Computed values

Task: estimate the r2SCAN+rVV10 result for the reaction O-H* + ZrCl4 → O-ZrCl3* + HCl (first ligand exchange) on amorphous HfO2 with 6.7 OH per nm² (1.19 nm² cell) (remark: one patch of a glass that a learned potential made; the saddle may be that of another motion).
Answer: difference in zero-point energy between the transition state and the adsorbed state -0.10 eV and zero-point vibrational energy (ZPVE) correction to the TS energy, relative to the separated reactants -0.08 eV

Task: estimate the PBE0-D3(BJ)/SMD//B3LYP-D4 result for the aqueous cleavage of the Si-O bond of Si(OPO(OH)2)(OSiH3)2-OSiH3 (a cluster model of SiO2) by water (helped by H3PO4) (3 further explicit waters, etchant at 1 mol/L, associative path) (remark: this method missed its lab check; the change with temperature is unreliable).
Answer: log10 k (Eyring, per bond, k in s⁻¹, 80 °C, 1 M etchant) 4.6 and log10 k (Eyring, per bond, k in s⁻¹, 160 °C, 1 M etchant) 4.5

Task: estimate the r²SCAN result for the 11 O atoms (those within 4 Å of the defect) at an O vacancy (charge 0; the missing O was bonded to 1 In, 1 Ga and 1 Zn; nearest metals Ga at 1.5 Å, In at 1.7 Å, Zn at 2.3 Å, In at 3.2 Å and Zn at 3.4 Å) in a-In–Ga–Zn–O with cation ratio In:Ga:Zn = 4:2:3 (remark: not checked against measurements; a learned potential made the glass).
Answer: mean O 1s binding energy shift in the initial-state approximation, relative to the same atoms without the defect 0.07 eV

Q: What does ωB97M-V//r2SCAN+rVV10 give for (diethylamino)trimethylsilane adsorbed on a-Al₂O₃ with an OH site density of 7.2 sites/nm² (lateral cell area: 1.11 nm²) (remark: not checked against measurements; one patch of a glass that a learned potential made; the slab has a lower form)?
A: The non-dissociative adsorption energy (negative if bound) is -1.11 eV.

Task: estimate the PBEsol on r2SCAN geometries result for nitrogen-site silver in tantalum nitride (P-6m2) (chemical-potential range limited by precipitation of the pure elements or by vacancies forming spontaneously, without other compounds as competing phases) (remark: not checked against measurements; may not be converged with the cell's size).
Answer: solution energy of Ag under Ta-rich conditions, relative to bulk Ag 9.74 eV and solution energy of Ag under N-rich conditions, relative to bulk Ag 12.40 eV

Task: estimate the RPBE ΔSCF on r2SCAN+rVV10 geometries result for a surface Ti atom (bonded to H and 5 N; 0.1 Å above the adsorbate-free surface's top heavy atom) beside reacted tBuCOOH (split into C5H9O2 (on Ti) and H (on Ti)) on pristine TiN (100) facet (surface coverage 0.86 nm⁻²) (remark: its lab check passed, but had no case like this; its calibration, in a metal, may not carry over; other products may be lower).
Answer: binding energy Eb of the titanium 2p3/2 level with respect to the Fermi energy after calibration to one experimental line 454.95 eV

Task: estimate the PBEsol (partly with r2SCAN force constants) + T-matrix and Boltzmann transport result for an As_B center in cubic boron nitride (defect charge +2, concentration 1e20 cm⁻³, carrier-phonon scattering not included) (remark: the same calculation in r2SCAN missed its lab check on dopants that give free carriers; the defect's scattering is probably a little low; from a small supercell, whose images affect the defect strongly).
Answer: phonon heat conductivity at a temperature of 200 K 517 W/(m·K), phonon heat conductivity at a temperature of 400 K 313 W/(m·K) and phonon heat conductivity at a temperature of 600 K 265 W/(m·K)

Task: estimate the r2SCAN+rVV10 result for one Cl2 molecule in hydrogenated amorphous carbon (a-C:H) with 36% H (modelled as C96H54) (at one cell's lowest site, centred 1.5 Å from the nearest atom of the undisturbed glass, closest contact Cl to H 2.18 Å) (remark: not checked against measurements; the glass is a bond-switching model; for the intact gas, which may also react with the glass).
Answer: solution energy (relative to the free gas, negative if bound) 1.48 eV and solution-energy zero-point correction ΔE_ZPE 0.05 eV

Task: estimate the r2SCAN+rVV10 result for a Tiᵢ center in 2H-tungsten diselenide (P6₃/mmc) (remark: the spin is unsure; a lower state may be missing).
Answer: number of unpaired spins in charge state +2 2, number of unpaired spins in charge state +1 3, m_loc(Ti), q = +2, PAW-sphere projection 1.54 μ_B and m_loc(Ti), q = +1, PAW-sphere projection 1.86 μ_B

Q: What does r²SCAN give for a Ga atom (bonded to 4 O; 2.58 Å from the defect) at interstitial H (charge -1; as a hydroxyl; nearest metals Zn at 2.5 Å, Ga at 2.6 Å, Zn at 2.6 Å, Ga at 2.8 Å and In at 2.8 Å) in amorphous InGaZnO4 (cooled at 270 K/ps) (remark: such values missed their lab check; a learned potential made the glass; it may ionize in a larger cell; metals trap two of the electrons, and in HSE06 such forms are almost never as stable as charge +1)?
A: The ⁷¹Ga NMR quadrupolar coupling parameter C_Q is -18.9 MHz and the quadrupolar asymmetry is 0.44.

Q: What does HSE06+rVV10 on r2SCAN+rVV10 geometries give for isolated Mo atom on a suspended pristine 1T-ZrS₂ monolayer (remark: not checked against measurements)?
A: The penetration barrier through the sheet from the landing site is 2.67 eV.

Task: estimate the rev-vdW-DF2 result for AlMeCl2 adsorbed on bare C54-TiSi2(001) (molecularly adsorbed at 0.64 per nm²) (remark: not checked against measurements; the thin slab distorts; counts from the monomer, though the vapour can be largely dimers; the surface is metastable, as it has a lower form; at best metastable, as a reacted form is lower in r2SCAN+rVV10).
Answer: adsorption energy, defined as E(adsorbate/surface) − E(surface) − E(free adsorbate) -2.49 eV

Task: estimate the BEEF-vdW on rev-vdW-DF2 geometries result for an ordered monolayer of the phosphonic acid C11H25O3P (R-PO(OH)2 → RPO3H* + ½ H2, R = undecyl) on clean cobalt (0001) surface (molecules packed at 3.17 per nm², 1 to a cell) (remark: this kind of calculation missed its lab check; such changes were mostly too negative).
Answer: work-function modification Δϕ due to the coating -0.87 eV

Task: estimate the PBE0-D3(BJ) result for the gas-phase reaction Y(nPr)Cl2 → YCl2 + nPr (remark: not checked against measurements).
Answer: BDE at 298 K 269.9 kJ mol⁻¹ and reaction entropy at a temperature of 298 K and a pressure of 1 bar 181 J/(mol K)

Task: estimate the ωB97X-D3(BJ) result for gaseous CrO2Cl (name: chlorodioxochromium).
Answer: r(Cr-O) (center to ligand) 1.550 Å, Cr-Cl internuclear distance 2.124 Å, angle between the Cr–Cl and Cr–O bonds 121 ° and O–Cr–O interatomic angle 116 °

Task: estimate the ωB97M-V//r2SCAN+rVV10 result for the reaction N-H* + HfCl4 → N-HfCl3* + HCl (first ligand exchange) on GaN(101̄0) with adsorbed NH₂ (one per top Ga) and H (one per top N) (0.99 nm² slab cell) (remark: r2SCAN+rVV10 missed its lab check on barriers; a higher saddle may lie on the way).
Answer: energy barrier measured from the adsorbed state 1.05 eV, apparent activation energy (TS relative to the separated reactants) -1.56 eV, reverse barrier from the adsorbed products 0.44 eV and maximum uphill energy along the full pathway through desorption, from any state to any later one 2.23 eV

Task: estimate the transition-state theory on rev-vdW-DF2//r2SCAN+rVV10 result for the reaction Ru(chd)(CO)3 → Ru(chd)(CO)2* + CO (Ru(chd)(CO)3 = tricarbonyl(1,3-cyclohexadiene)ruthenium) on a-Ta₂O₅ with an OH site density of 4.7 sites/nm² (1.27 nm² supercell, gas pressure 10 Pa) (remark: this method missed its lab check on sticking probabilities; a lower path may exist; one patch of a glass that a learned potential made; the slab has a lower form).
Answer: common logarithm of the net per-site reaction rate in s⁻¹ at 150 °C, competition from other reactions ignored -10.0, common logarithm of the net per-site reaction rate in s⁻¹ at 250 °C, competition from other reactions ignored -8.4, common logarithm of the net per-site reaction rate in s⁻¹ at 350 °C, competition from other reactions ignored -7.2 and common logarithm of the net per-site reaction rate in s⁻¹ at 450 °C, competition from other reactions ignored -6.4

Task: estimate the optB88-vdW//r2SCAN+rVV10 result for the reaction N-H* + Hf(NMe2)4 → N-Hf(NMe2)3* + HNMe2 (Hf(NMe2)4 = tetrakis(dimethylamido)hafnium) at a full inhibitor layer of trichloro(propyl)silane (bound by Si(nPr)Cl3 + H* → SiC3H7Cl2* + HCl; 2.6 per nm²) on a-Si₃N₄ slab terminated by NH₂ (4.3 nm⁻²) and NH (4.3 nm⁻²) (lateral cell area: 1.16 nm²) (remark: not checked against measurements; its edge-sharing tetrahedra may be unusually reactive; one patch of a glass that a learned potential made; the separated products may be too high; the slab has a lower form).
Answer: E(separated products) − E(separated reactants) -0.03 eV

Task: estimate the r²SCAN result for an In atom (bonded to 6 O; 2.66 Å from the defect) at interstitial H (charge -1; as a hydroxyl; nearest metals Zn at 2.0 Å, In at 2.4 Å, In at 2.7 Å, In at 2.7 Å and In at 3.0 Å) in amorphous indium zinc oxide with an atomic In:Zn ratio of 1:1 (remark: such values missed their lab check, which had only other elements; a learned potential made the glass; metals trap two of the electrons, and in HSE06 such forms are almost never as stable as charge +1).
Answer: ¹¹⁵In quadrupolar coupling constant C_Q -187 MHz and quadrupolar asymmetry 0.76

Task: estimate the LAK on r2SCAN geometries result for an O atom (neighbours In at 2.14 Å (which has 5 O), In at 2.23 Å (6 O), In at 2.27 Å (6 O), In at 2.34 Å (4 O); 4.75 Å from the defect) at an O vacancy holding one H (charge 0; as H on metal; the missing O was bonded to 3 In and 1 Zn; nearest metals Zn at 2.1 Å, In at 2.1 Å, In at 2.2 Å, In at 2.4 Å and In at 3.4 Å) in amorphous indium zinc oxide with an atomic In:Zn ratio of 5:1 (remark: a learned potential made the glass; it may ionize in a larger cell; this form is never the stable one in HSE06).
Answer: Ns↑ − Ns↓ in the atom's PAW sphere 0.006 electrons and p-electron spin moment of the atom within its PAW sphere 0.052 electrons

Task: estimate the rev-vdW-DF2 result for SiI₂OCH₃(ads) on NbSi₂(101̄2) with Si termination (remark: some starts fell apart, so it may be short-lived).
Answer: smallest bond length between O of the adsorbate and Si of the surface 1.89 Å, smallest bond length between Si of the adsorbate and Nb of the surface 2.54 Å, shortest Si-Si bond length at the adsorbate/surface interface 2.79 Å, smallest bond length between I of the adsorbate and Nb of the surface 3.17 Å, adsorbate C–H bond length 1.10 Å and adsorbate C–O bond length 1.46 Å

Task: estimate the r2SCAN+rVV10 result for the ligand transfer F* + Hacac → acac* + HF, which hands acac to a top Zr atom (originally bonded to 5 F and 3 O) on F-covered monoclinic ZrO₂(1̄11), 18.0 F atoms/nm² (lateral cell area of 1.33 nm²) (remark: not checked against measurements; the starting site has a lower form; the surface is metastable, as it has a lower form).
Answer: energy of adsorption before the reaction step (negative if bound) -1.31 eV and energy change of reaction at infinite separation of reactants and products, using the lowest-energy form of the surface found -0.45 eV

Task: estimate the r2SCAN (VASP) result for cadmium on a gallium site at an antiphase domain boundary lying on (110) in gallium(III) phosphide (F4̄3m) (laterally shifted from the ideal geometry, q = -1, referenced to the corresponding bulk site) (remark: not checked against measurements; the reference site may not be converged).
Answer: E_site at d = 0.9 Å from the fault center (neighbors: 3 P, 1 Ga) 0.246 eV, segregation energy at a site with 4 phosphorus neighbours, 2.9 Å from the fault centre -0.162 eV, segregation energy at a site with 4 phosphorus neighbours, 4.9 Å from the fault centre 0.035 eV and segregation energy at a site with 4 phosphorus neighbours, 6.8 Å from the fault centre -0.092 eV

Task: estimate the GGA-PBEsol result for the Li-Pd-In compound Li₂PdIn (F4̄3m).
Answer: lattice parameter a 6.311 Å

Task: estimate the RPBE result for the Ru adatom on Al-terminated CsCl-type RuAl(111) (ideal cut, lowest-energy termination) (remark: the same calculation in r2SCAN missed its lab check on pure metals' adatoms; this ideal face wouldn't be stable in equilibrium; uses lower magnetic states in which it wasn't relaxed).
Answer: migration energy barrier 1.17 eV and diffusion activation energy Q = E_f + Em, stoichiometric crystal at 300 °C 1.41 eV

Task: estimate the r2SCAN+rVV10 result for the reaction Hf(NMe2)3* → Hf(NMe2)2* + NMe2* (further dissociation; following Hf(NMe2)4 → Hf(NMe2)3* + NMe2*; the grafted Hf is bonded to three Ge of the surface) on bare Ge(100), with buckled dimers (p(2×2)) (1.28 nm² slab cell) (remark: not checked against measurements).
Answer: net energy change on reaction, ΔE 2.01 eV and reaction energy for forming the product at the most favourable site found 1.25 eV

Task: estimate the PBE0-D3(BJ)//ωB97X-D3(BJ) result for electron-impact dissociative attachment of CH₂NH₂ gas forming NH₂CH and H⁻ (parent molecule: aminomethyl radical) (remark: not checked against measurements).
Answer: 0 K thermochemical threshold energy 2.67 eV

Task: estimate the optB86b-vdW result for an antiparallel bilayer of SnSe2 on HfSe2 sliding from AbC AcB to AbC BaC stacking (sites lettered from the bottom, anions in capitals, strained to a common lattice) (remark: not checked against measurements; sensitive to the choice of valence shells).
Answer: interlayer binding energy (in AbC AcB stacking) 21.02 meV/Å², sliding barrier (out of AbC AcB stacking) 19.83 meV per unit cell, sliding barrier per area (out of AbC AcB stacking) 1.605 meV/Å², sliding barrier (out of AbC BaC stacking) 8.95 meV per unit cell and peak interlayer shear stress (out of AbC AcB stacking) 343 MPa

Task: estimate the RPBE result for the Σ53 (950)[001] symmetric tilt grain boundary in bcc W (remark: the same calculation in r2SCAN missed its lab check).
Answer: excess energy of the grain boundary per unit area 2.588 J/m^2

Q: What does LC-ωPBE-D3(BJ)/SMD//B3LYP-D4 give for the aqueous cleavage of the Zr-O bond of ZrF3-OZr(OH)3 (a cluster model of ZrO2) by water (3 further explicit waters, in pure water, hydrolysis) (remark: this method missed its lab check; includes the metal's uptake of water; the metal may hold too few waters; forms with a further bridge, which can be much lower, were left out)?
A: The Gibbs free energy of the reactant complex relative to the separated reactants at 25 °C is -81.7 kJ mol⁻¹, the transition-state Gibbs energy with respect to the separated reactants (Zr–O scission, 25 °C) is -33.9 kJ mol⁻¹ and the ΔGPC relative to isolated reactants (T = 25 °C) is -69.8 kJ mol⁻¹.

Q: What does r2SCAN+rVV10 give for the etch step (*Si)2(*SiF)GeF + F(g) → (*Si)2GeF2 + *SiF• (F• breaking the Ge-Si dimer bond, from the Ge side) on Si0.5Ge0.5(100)-(2×1), with one F on each dimer atom (at a site where one Ge atom starts bonded to F at 1.74, Si at 2.40, Si at 2.41, Si at 2.46 Å, 1.22 nm² cell) (remark: not checked against measurements; one random arrangement of the alloy)?
A: The reaction energy from the separated reactants to the product is -3.21 eV.

Q: What does PBEsol + harmonic transition-state theory on rescaled r2SCAN geometries and vibrations give for N hopping between interstitial positions in palladium (Fm3̄m) (P_NH₃ = P_H₂ = 1 bar, hypothetical dilute solution with compound formation suppressed) (remark: the same calculation in r2SCAN missed its lab check on diffusivities; run without spin, though r2SCAN would give the crystal moments)?
A: The log₁₀[Φ/(atoms m⁻¹ s⁻¹)] at 100 °C is -18.0, the log₁₀[Φ/(atoms m⁻¹ s⁻¹)] at 400 °C is 0.7 and the log₁₀[Φ/(atoms m⁻¹ s⁻¹)] at 800 °C is 9.6.